First-principles data

compound & case & theory & remark & ΔE relative to the polar Pca2_1 film [meV per formula unit] \\
\hline
antipolar Pbca phase of Hf$_{0.5}$Zr$_{0.5}$O$_{2}$ with Ba substituted on 3.12% of the cation sites and 1.56% of the O sites vacant for charge compensation & Zr$_{16}$Hf$_{15}$BaO$_{63}$ SQS supercell, one configuration, matched to the polar phase's (111) plane at -2% biaxial strain, own lowest-energy orientation & LDA & not checked against measurements & -27.7 \\